First-principles data

Ru(0001) with a quarter monolayer of atomic oxygen adsorbed at hcp hollows in a (2×2) arrangement, C atom (in C3H7ClSi; bonded to 2 H and 2 C) of reacted Si(nPr)Cl3 (split into C3H7ClSi (on O and Ru) and 2 × Cl (on Ru)), coverage 0.99 × 10¹⁴ cm⁻² by r2SCAN+rVV10 (remark: other products may be lower) => bond distance R(C–H) 1.09 Å, smallest bonded C–C distance 1.52 Å, C-C bond length (max) 1.53 Å, perpendicular height above the outermost heavy atom of the adsorbate-free substrate 3.0 Å
amorphous SiO2 with 2.1 OSiMe3 and 2.1 OH per nm², surface C atom (bonded to 3 H, and to O of the adsorbate; 1.9 Å below the adsorbate-free surface's top heavy atom) beside reacted RuO4 (turned into CH3O4Ru (with CH3 from the slab, on Si)), coverage 0.69 × 10¹⁴ cm⁻² by r2SCAN+rVV10 (remark: one small patch, and a learned potential made the glass; the surface is metastable, as it has a lower form; other products may be lower) => bond distance R(C–H) 1.09 Å, C–O bond length to the adsorbate 1.42 Å
hydroxylated m-HfO₂(-111) slab with 2.3 singly coordinated and 2.3 bridge-bonded OH groups per nm² of surface, C atom (bonded to 3 H and C) of intact adsorbed SiMe3(OEt), coverage 0.76 × 10¹⁴ cm⁻² by r2SCAN+rVV10 => bond distance R(C–H) 1.09 Å, bonded C–C distance 1.51 Å, perpendicular height above the outermost heavy atom of the adsorbate-free substrate 2.0 Å
Mo(110) with one threefold-site O atom per two top-layer Mo atoms (2×1 periodicity), C atom (in C2H5S; bonded to 3 H and C) of reacted EtSH (split into C2H5S (on Mo) and H (on Mo)), coverage 0.89 × 10¹⁴ cm⁻² by r2SCAN+rVV10 (remark: other products may be lower) => bond distance R(C–H) 1.09 Å, bonded C–C distance 1.51 Å, perpendicular height above the outermost heavy atom of the adsorbate-free substrate 3.1 Å
clean Si(100)-p(2×2) surface with asymmetric dimers, C atom (bonded to H and C, and to Si of the surface; one of 2 alike) of intact adsorbed C2H2, coverage 0.85 × 10¹⁴ cm⁻² by r2SCAN+rVV10 => bond distance R(C–H) 1.09 Å, bonded C–C distance 1.35 Å, d(C–Si_surf) 1.89 Å, perpendicular height above the outermost heavy atom of the adsorbate-free substrate 1.5 Å
a-Al₂O₃ (7.2 F/nm²), C atom (bonded to 3 H and C) of intact adsorbed acetic acid, coverage 0.90 × 10¹⁴ cm⁻² by r2SCAN+rVV10 (remark: one small patch, and a learned potential made the glass; the surface is metastable, as it has a lower form) => bond distance R(C–H) 1.09 Å, bonded C–C distance 1.49 Å, perpendicular height above the outermost heavy atom of the adsorbate-free substrate 2.4 Å
Ir(111)-(2×2)-O (θ = 1/4, fcc sites), C atom (in C9H15Pt; bonded to H, 2 C and Pt, and to Ir of the surface) of the adsorbed product of the step Pt(MeCp)Me3 → C9H15Pt* + H* (Pt(MeCp)Me3 dissociates at a C-H bond of the ring's methyl), coverage 0.98 × 10¹⁴ cm⁻² by r2SCAN+rVV10 (remark: the product may have lower forms) => bond distance R(C–H) 1.10 Å, smallest bonded C–C distance 1.47 Å, C-C bond length (max) 1.48 Å, bond distance R(C–Pt) 2.43 Å, d(C–Ir_surf) 2.24 Å, perpendicular height above the outermost heavy atom of the adsorbate-free substrate 1.1 Å